First-principles data

Zn on Si's site next to interstitial Cu in diamond cubic Si [Fd-3m] (net spin 2 μB at charge +1 and 1 μB at charge 0) was studied in hybrid DFT (HSE06) (remark: the spin is unsure), where its mass-weighted atomic displacement between the relaxed +1 and 0 charge states equals 1.46 amu^½ Å and its largest shift in atomic position between the relaxed +1 and 0 charge states equals 0.12 angstrom.
Within DD-PBE0 on HSE06 geometries, the lanthanum-nitrogen pair (LaZr–NO) in zircon (ZrSiO$_{4}$) (charge +1, spin 1/2, about C1 symmetry, nucleus: La with 7 O at 2.29 to 2.47 Å and 1 N at 2.64 Å, part of the defect, 2.64 Å from the atom with the most spin) (remark: a lower, rearranged state exists) is found to have a Voronoi spin population of the atom of 0.016 electrons.
polar orthorhombic (Pca21) Hf0.5Zr0.5O2 with Ba on 6.25% of the cation sites and compensating vacancies on 3.12% of the O sites (clamped to the polar phase's (001) plane at +2% biaxial strain, in its own lowest orientation, one quasi-random Hf15Zr15Ba2O62 cell) was studied in DFT (PBEsol) (remark: not checked against measurements), where its smallest of the three pseudocubic lattice parameters equals 4.990 angstrom, its second-longest pseudocubic lattice parameter equals 5.134 angstrom and its long-axis lattice parameter of the pseudocubic cell equals 5.392 angstrom.
Within PBEsol on r²SCAN+rVV10 geometries, an antipolar Pbca HfO$_{2}$ (001) slab in vacuum (6 cation layers) (indices based on a 10.0 × 5.2 × 5.0 Å unit cell, +3% in-plane biaxial strain, no adsorbates) (remark: not checked against measurements; it may have no barrier to the lower form; only metastable) is found to have a surface energy per unit area (mean of both faces, relative to the equally strained crystal) of 1.65 J/m2, an energy relative to the unstrained bulk monoclinic (P21/c) phase of 600.2 meV per cation and an absolute vacuum-level difference between the two surfaces of 0.00 eV.
An O atom (bonded to 2 Ga and 2 Zn at 1.91 to 2.10 Å) in amorphous Ga-Zn oxide (Ga:Zn = 2:1) (defect-free, quenched sample 7) was studied in DFT (r2SCAN) (remark: such values missed their lab check; a learned potential made the glass), where its C_Q (e²qQ/h) of ¹⁷O equals 3.18 MHz and its EFG tensor asymmetry equals 0.49.
Within HSE06 on r²SCAN geometries, an O atom (bonded to 1 Ga and 3 Zn at 1.90 to 2.05 Å) in non-crystalline Ga-Zn oxide of metal composition Ga:Zn = 1:1 (non-defective cell, melt-quench realization 5) (remark: such values missed their lab check; a learned potential made the glass) is found to have a C_Q (e²qQ/h) of ¹⁷O of 1.23 MHz.
A bromine dopant on an antimony site (BrSb) in Al8 As7 Sb1 [F$\bar{4}$3m, no. 216] (chemically ordered alloy, elemental reservoirs (Δμ$_{i}$ = 0 for all species)) was studied in hybrid DFT (HSE06) (remark: not checked against measurements), where its energy of defect formation with the Fermi level at the gap centre equals 0.33 eV, its favored charge state for the Fermi level at the gap center equals 2 e, its E$_{form}$ at the VBM (q = +2) equals -1.33 eV and its E$_{form}$ at the VBM (q = 0) equals 1.40 eV.
a free-standing (001) film of 6 cation layers cut from monoclinic (P21/c) HfO2 (2×1 cell, bare, doped with 2 Nd for Hf and 1 O vacancy per 53 Å² cell, dopants in the outermost cation layer) was studied in one-shot HSE06 on r²SCAN+rVV10 orbitals and geometries (remark: not checked against measurements; includes a lasting rearrangement of the host), where its solution energy of Nd taking up hexagonal Nd$_{2}$O$_{3}$ and giving off monoclinic HfO$_{2}$ equals -0.577 eV per Nd.
A Ga atom (bonded to 4 O; 3.68 Å from the defect) at an O vacancy holding one H (charge -1; as H on metal; the missing O was bonded to 2 In and 2 Ga; nearest metals In at 1.8 Å, Ga at 2.0 Å, In at 2.1 Å, Ga at 2.5 Å and Ga at 3.7 Å) in non-crystalline In-Ga oxide of metal composition In:Ga = 1:2 was studied in DFT (r2SCAN) (remark: such values missed their lab check; a learned potential made the glass; metals trap two of the electrons, and in HSE06 such forms are almost never as stable as charge +1), where its nuclear quadrupole coupling constant C_Q of ⁷¹Ga equals 11.2 MHz and its EFG tensor asymmetry equals 0.57.
a perovskite cell of 8 CaTiO$_{3}$ units with co-substitution of 4 Ca by Na and 4 Ti by Ta (single stress-free SQS cell, P1, axes a$_{pc}$ ≤ b$_{pc}$ ≤ c$_{pc}$) was studied in DFT-LDA (remark: the same calculation in PBEsol on the r2SCAN+rVV10 structure missed its lab check), where its ion-clamped dielectric constant in the a direction equals 5.70, its b-axis optical permittivity equals 5.65 and its electronic (ion-clamped) permittivity along c equals 5.58.
Within harmonic transition-state theory on rev-vdW-DF2, the decomposition of SiHCl$_{3}$* to SiHCl$_{2}$* + Cl* on the Co/Si termination of CoSi(100) in the presence of preadsorbed cobalt (20.5 atoms/nm²) (slab cell with a surface area of 1.17 nm²) (remark: this method missed its lab check on clean surfaces' barriers; it may split as it lands; further bonds break past the saddle) is found to have a log10 of the forward rate constant in s⁻¹ at 200 °C of 10.1, a log10 of the forward rate constant in s⁻¹ at 300 °C of 10.6 and a log10 of the forward rate constant in s⁻¹ at 400 °C of 10.8.
Within optB88-vdW//rev-vdW-DF2, the reaction Al(C2H5)* + H* → Al* + C2H6* on Al/Cu-terminated θ-CuAl2(101) (remark: this method puts whole depositions too far uphill) is found to have a reaction energy for separately adsorbed reactants and products of -0.13 eV.
Within DFT (r2SCAN), an O atom (bonded to 1 In, 1 Ga and 2 Zn; 3.17 Å from the defect) at an O vacancy with one H 2.3 Å away (charge -1; as H on metal; the missing O was bonded to 2 In and 1 Zn; the metals nearest to the vacant site are In at 1.6 Å, In at 1.8 Å, Zn at 2.3 Å, Zn at 2.8 Å and Zn at 3.3 Å) in amorphous oxide with a metal composition of In:Ga:Zn = 2:1:2 (remark: not checked against measurements; a learned potential made the glass; metals trap two of the electrons, and in HSE06 such forms are almost never as stable as charge +1; without the cell's charged background, about 0.2 eV higher per unit of positive charge; with the core hole its sign may differ) is found to have an initial-state oxygen 1s core-electron binding energy minus its mean value in the film without defects of 0.69 eV and an initial-state chemical shift of the O 1s XPS binding energy from the same atom's defect-free value of 0.20 eV.
A surface Al atom (bonded to 3 N, and to O of the adsorbate; level with the adsorbate-free surface's top heavy atom) beside reacted AlMe2(OiPr) (split into C4H10AlO (on Al and N) and CH3 (on Al)) on clean (10$\bar{1}$0) surface of AlN (surface coverage 0.59 nm⁻²) was studied in r²SCAN ΔSCF on r²SCAN+rVV10 geometries (remark: its lab check passed, but had no case like this; other products may be lower), where its XPS chemical shift of Al 2p3/2 from the substrate component equals 0.43 eV, its Al 2p3/2 BE shift from the substrate line (initial-state part only) equals 0.24 eV and its Al 2p3/2 XPS shift due to final-state effects, measured from the substrate's own peak equals 0.19 eV.
The manganese interstitial (Mn$_{i}$) in tetragonal perovskite lead(II) titanate was studied in hybrid DFT (HSE06), where its nearest-neighbour Mn–O distance, charge state +3 equals 1.85 angstrom, its nearest-neighbour Mn–O distance, charge state +2 equals 1.87 angstrom and its nearest-neighbour Mn–O distance, charge state +1 equals 1.87 angstrom.
the reaction MoI4* + H* → MoI3* + HI* on Si-terminated Mo3Si(110) precovered with 14.8 H per nm² (1.35 nm² cell) was studied in harmonic transition-state theory on RPBE//rev-vdW-DF2 (remark: the layer rearranges into a higher form than its reference, and a lower one may exist; an adsorbed state may be short-lived; the barrier may be far too high, as the path may not begin at the reactant's lowest pose; only an estimate, as no saddle converged; may be too fast, as any rise to the separated fragments isn't counted), where its log₁₀(k$_{1}$/s⁻¹), forward step, per site with θ = 1 for each adsorbed reactant, T = 200 °C equals -8.6, its log₁₀(k$_{1}$/s⁻¹), forward step, per site with θ = 1 for each adsorbed reactant, T = 300 °C equals -4.6 and its log₁₀(k$_{1}$/s⁻¹), forward step, per site with θ = 1 for each adsorbed reactant, T = 400 °C equals -1.8.
Within DFT (r2SCAN), near-interface oxygen vacancy in a-Al$_{2}$O$_{3}$/a-SiO$_{2}$ (6.1 Å into the amorphous SiO2 from interface 1, total charge 0, reaction: among the atoms of Si-Si + a free H atom, a step that forms Si-H) (remark: one path at one site in one model; may include a change elsewhere in the stack; the start is hardly a minimum; not checked against measurements) is found to have an energy of the final state relative to the initial state of -3.44 eV.
Within LAK on r²SCAN geometries, an In atom (bonded to 4 O; to 5 O without the defect; 2.09 Å from the defect) at an O vacancy (charge +2; the missing O was bonded to 1 In, 1 Ga and 1 Zn; nearest metals In at 2.1 Å, Zn at 2.3 Å, Ga at 2.6 Å, Ga at 3.7 Å and Ga at 3.9 Å) in amorphous oxide with a metal composition of In:Ga:Zn = 1:2:1 (remark: such values missed their lab check, which had only other elements; a learned potential made the glass; the sign means little, as η is near 1) is found to have a ¹¹⁵In NMR quadrupolar coupling parameter C_Q of -330 MHz.
Within LDA on r²SCAN+rVV10 geometries, a shorted capacitor of polar (Pca21) ZrO2 (001) between O-ended RuO2(100) electrodes (8 cation planes thick, rutile RuO2 strained to fit the film, abrupt single-domain model, polarization counted from cubic fluorite, polarized from bottom to top, with one O moved from the film's outermost layer into the electrode at the bottom interface, one per 80 Å², neutral cell) (remark: the same calculation in r2SCAN+rVV10 missed its lab check; an electrode reconstructed; an energy is sensitive to spin; includes a change in the film far from the defect; the film's middle turned into the tetragonal phase) is found to have an energy to transfer that O atom into the electrode of 4.82 eV.
an extra C atom in amorphous Ru72B28 (in one cell, at the highest saddle of the easiest endless path, with nearby atoms Ru 1.89, Ru 1.90, Ru 2.05, Ru 2.13, Ru 2.31 Å away) was studied in DFT (r2SCAN) (remark: a learned potential made the glass; no mode is imaginary here, as the unstable one also moves the host), where its lowest of the three C vibrational frequencies with host atoms fixed equals 309 cm-1, its second-highest of the three vibrational frequencies of C in the frozen host equals 413 cm-1 and its wavenumber of the highest of three localised carbon modes in a rigid host equals 839 cm-1.
Within DFT (r2SCAN), an In atom (bonded to 4 O; 3.39 Å from the defect) at an O vacancy holding two H (charge +2; as one H on metal and a hydroxyl; the missing O was bonded to 4 In; nearest metals In at 2.1 Å, In at 2.1 Å, In at 2.4 Å, In at 2.6 Å and In at 3.5 Å) in In$_{2}$O$_{3}$ in the amorphous state (remark: such values missed their lab check, which had only other elements; a learned potential made the glass; the sign means little, as η is near 1) is found to have a ¹¹⁵In NMR quadrupolar coupling parameter C_Q of 282 MHz and an EFG tensor asymmetry of 0.93.
Within harmonic transition-state theory on r²SCAN+rVV10//rev-vdW-DF2, the loss of one H atom from adsorbed Mo(CH$_{2}$CHCHCH$_{2}$)$_{2}$ to the Mo(110) surface, leaving Mo(CH$_{2}$CHCHCH$_{2}$)(CH$_{2}$CHCCH$_{2}$)* and H* (remark: the same calculation in rev-vdW-DF2 missed its lab check on barriers) is found to have a log10 of the forward rate constant in s⁻¹ at 200 °C of 7.7, a log10 of the forward rate constant in s⁻¹ at 300 °C of 8.7, a log10 of the forward rate constant in s⁻¹ at 400 °C of 9.4 and a log10(k$_{rev}$/s⁻¹) at 300 °C, per site at unit coverages of 4.6.
The silicon-vacancy pair (SiHf–VO) in hafnium zirconate [Pc, no. 7] (polar orthorhombic phase, Hf and Zr in alternate (001) planes, charge -1, spin 1/2, on the O site with 2 Hf and 1 Zr at a mean 2.11 Å, about C1 symmetry, nucleus: O with 1 Si at 1.73 Å, 1 Hf at 2.09 Å and 1 Zr at 2.28 Å, 1.73 Å from the atom with the most spin) was studied in DD-PBE0 on HSE06 geometries, where its isotropic hyperfine interaction with the oxygen-17 nucleus equals -14.5 MHz, its anisotropic ¹⁷O hyperfine coupling constant b (A∥ = a + 2b) equals -5.48 MHz and its Voronoi spin population of the atom equals 0.036 electrons.
2H-MoSe2 (P63/mmc) with S on 1% of the Se sites (3.2×10²⁰ cm⁻³) (bulk layered crystal, periodic array of neutral dopants, at the undoped r2SCAN+rVV10 lattice, no spin-orbit coupling) was studied in r²SCAN on r²SCAN+rVV10 geometries (remark: not checked against measurements), where its free carriers per dopant in the host bands equals 0.00.